r2SCAN gives ThCu2Sn2 [P4/nmm] a resistivity times mean free path along worst axis of 82.9 ×10⁻¹⁶ Ω m².